{"compound": "KBr2(010) slab", "space_group": "C2/m", "system": "9.8 Å film", "method": "vdW-DF-cx", "ionization potential (IP) [eV]": 5.98}
{"compound": "ordered WS1.5Te0.5", "system": "vanadium substitutional on W (next to 5 S and 1 Te) in a sheet, 1 in 12", "method": "r2SCAN+rVV10", "remark": "doubtful", "ionization potential (IP) [eV]": 5.85}